First-principles data

At the r2SCAN+rVV10 level, the reaction Si-N + HF → Si-F + H-N of one molecule with one Si-N bond in amorphous Si4O5N2 (at one 1.71 Å bond picked as typical, with the attacked Si bonded to 1 O and 3 N, and the leaving N to 3 Si at angles of 113° and 119° to the bond, in the product) (remark: a learned potential made the glass; the attacked bond doesn't fully break) shows a Bader charge on Si at the site of attack of 3.18 e, a q_Bader(leaving N) of -2.05 e, a Bader charge of the fluorine from the molecule of -0.87 e and a partial charge (Bader) on the transferred H of 0.49 e. At the r2SCAN+rVV10 level, the reaction Ru(chd)(CO)3 → Ru(chd)(CO)2* + CO (Ru(chd)(CO)3 = tricarbonyl(1,3-cyclohexadiene)ruthenium) at a full inhibitor layer of bis(dimethylamino)dimethylsilane (bound by SiMe2(NMe2)2 + H* → SiC4H12N* + C2H7N; 2.1 per nm²), less one molecule per cell, on a-SiO₂ with an OH site density of 4.1 sites/nm² (cell footprint 1.45 nm²) (remark: one patch of a glass that a learned potential made; the reference layer relaxed to a lower form; the slab has a lower form) shows a q_Bader of the reacting O atom at the transition state of -1.67 e, a q_Bader of the reacting Ru atom at the transition state of 0.78 e and a q_Bader of the reacting C atom at the transition state of 1.19 e. According to r2SCAN+rVV10, the reaction Al* + 3 F* + 3 CH3OH(g) → Al vacancy + Al(OCH3)3(g) + 3 HF(g) at a top Al atom (originally bonded to 3 F and 3 O) on F-terminated α-Al₂O₃(0001) (10.2 F/nm²) (on a reconstructed surface, cell area 1.37 nm²) (remark: this method missed its lab check on which materials etch; the starting site has a lower form; the surface has many rebuilt forms, and lower ones may exist) has a net reaction energy per atom removed of 6.29 eV. According to r2SCAN+rVV10, an isolated TiO₂(110) slab of 6 cation planes built from the α-PbO₂-like Pbcn phase (indexing cell: 4.5 × 5.5 × 4.9 Å, adsorbates: none) (remark: not checked against measurements) has an ECoN in cation layer 1 from the surface (mean of both sides) of 5.1, an ECoN in cation layer 2 from the surface (mean of both sides) of 5.7 and an ECoN in cation layer 3 from the surface (mean of both sides) of 5.7. According to HISS, interstitial N₂ in a-InGaZnO with In:Ga:Zn = 3:2:1 (site: beside a void, form at q = 0: N₂ molecule, metal bonds: none on either N, E_C − E_F = 0 eV, reference: N₂(g)) (remark: a learned potential made the glass; not checked against measurements; without dispersion; one site in one model) has an E_f (q = 0) of 1.19 eV. According to RPBE//r2SCAN+rVV10, the reaction GaCl3(g) → GaCl2* + Cl* (dissociative adsorption; GaCl2 goes to the Si rest atom and Cl to the Si adatom) at an adatom and the nearest rest atom (bare Si and bare Si) on clean Si(111)-2×2 adatom surface (cell cross-section 1.54 nm² parallel to the surface) (remark: not checked against measurements) has a ΔE_ads before reaction (negative if bound) of -1.23 eV and a ΔE_rxn from the separated reactants to the product of -1.76 eV. According to r2SCAN+rVV10, N-covered NiAl(110) at a coverage of 17.3 N atoms/nm², starting from the clean surface (simulation cell with a 0.92 nm² cross-section parallel to the surface) (remark: a rebuilt layer, which a real surface needn't reach) has a ⟨q_Bader⟩ before modification, surface Ni sites taking up 1 added N of -1.77 e, an avg. Bader partial charge, surface Ni carrying 1 added N, after modification of -0.83 e, an initial mean bond distance to back-bonded Al neighbours, intact bonds, for surface Ni that takes up 1 added N of 2.468 Å and an average length of the unbroken Ni–Al back bonds after surface modification, for surface Ni atoms with 1 added N attached of 2.531 Å. At the RPBE level, InAs (indium(III) arsenide) [F-43m, cubic] (tensile loading in the [110] direction, uniaxial stress state) (remark: the same calculation in r2SCAN missed its lab check) shows an ideal tensile strength (first maximum of the true stress) of 7.87 GPa. At the PBEsol ΔSCF on r2SCAN+rVV10 geometries level, a Cl atom (in CCl2; bonded to C, and to Cu of the surface; one of 2 alike) of reacted CCl4 (split into CCl2 (on Cu) and 2 × Cl (on Cu)) on clean (111) surface of copper (adsorbed at a surface density of 1.14 × 10¹⁴ per cm²) (remark: not checked against measurements; other products may be lower) shows a chemical shift of the chlorine 2p3/2 binding energy relative to chlorine bonded to carbon in CCl₄ vapour, corrected by adding the work function of the adsorbate-free surface of -2.23 eV. According to RPBE//rev-vdW-DF2, the reaction Ti(CH3CH(CH3)O)4* → Ti(CH3CH(CH3)O)3* + CH3CH(CH3)O* on Al-terminated γ-TiAl(110) (remark: this method puts whole depositions too far uphill) has a ΔE_r (each adsorbed species calculated separately) of -0.41 eV. At the scalar-relativistic r2SCAN level, an isolated pair of neutral Kr and Ba atoms (lowest electronic state found, spin-unrestricted) shows a ⟨S**2⟩ at r = 3.75 Å of 0.00 and a ⟨S**2⟩ at r = 4 Å of 0.03. At the HISS level, a-Al₂O₃/a-InGaZnO₄ interface with a nearby oxygen vacancy (2.4 Å deep in the a-InGaZnO₄ layer measured from interface 1, bonded to 2 Ga and 1 Zn) (remark: one site in one model; shallow levels aren't counted; a nearby site is lower; a lower state of another sort isn't counted; a lower structure may be missing) shows a stable charge state at the a-InGaZnO₄ VBM of 2 e and an equilibrium defect charge in the n-type limit, E_F = E_C of amorphous InGaZnO₄ of 0.00 e. At the transition-state theory on rev-vdW-DF2//r2SCAN+rVV10 level, the reaction N-[C3H7Cl2Si]* + MoO2Cl2 → N-MoOCl2(O[C3H7Cl2Si])* at a full inhibitor layer of trichloro(propyl)silane (bound by Si(nPr)Cl3 + H* → SiC3H7Cl2* + HCl; 2.6 per nm²), less one molecule per cell, on a-Si₃N₄ slab terminated by NH₂ (4.3 nm⁻²) and NH (4.3 nm⁻²) (at a gas pressure of 10 Pa, in a 1.16 nm² simulation cell) (remark: not checked against measurements; an unconfirmed saddle; its edge-sharing tetrahedra may be unusually reactive; one patch of a glass that a learned potential made; the slab has a lower form; with estimated vibrations) shows a log10(k/s⁻¹) from the adsorbed state at 400 °C of -2.5. At the BEEF-vdW on rescaled rev-vdW-DF2 geometries level, one C atom filling a single Ti vacancy 1.3 Å beneath the Al-terminated (110) facet of Al₃Ti (C does not stay on-site when relaxed) (remark: the same calculation in rev-vdW-DF2 missed its lab check on pure metals; metastable, as a structure with a displaced host atom lies lower) shows a ΔE for host + CH₄(g) → host with C in place of one Ti + 2 H₂(g) + Ti(s) of 4.40 eV and an energy of the impurity at this site relative to the same kind of site 4.0 Å deep (negative means more stable here) of -0.04 eV. According to r2SCAN+rVV10, an unsupported (011) nanosheet comprising 8 cationic layers of orthorhombic Pca21-ZrO₂ (polar axis along c, 3 O per surface replaced by 2 F each, per 38 Å² cell) (remark: not checked against measurements) has an average Bader charge on the cations of cation plane 7, counting from the surface with positive polarization charge of 2.71 e and an average Bader charge on the cations of cation plane 8, counting from the surface with positive polarization charge of 2.76 e. According to r2SCAN-D4//ωB97X-D3(BJ), the gas-phase DEA reaction CoCl(CO)₃ + e⁻ → Co(CO)₃ + Cl⁻ (remark: not checked against measurements; a ground state's spin is unsure) has a thermochemical threshold E_th(0 K) of -0.20 eV.